{"formula": "rhombohedral CdBa2B2O6", "sg": "R-3m", "xc": "PBEsol", "electron effective mass [electron masses]": 0.42}
{"formula": "monoclinic PdHf3Si3", "sg": "C2/m", "xc": "MACE-MPA-0 (machine-learned potential)", "bulk modulus [GPa]": 160}
{"formula": "rhombohedral Ta4Zr3C7", "sg": "R3m", "case": "biaxial ε_∥ = -3%, (0001) plane", "xc": "PBEsol", "volume [Å³ per atom]": 11.2}
{"formula": "tetragonal Mn5Te4", "sg": "I4/m", "xc": "r²SCAN", "remark": "doubtful: it includes the strain energy of another functional's geometry", "formation energy [eV per atom]": -0.02}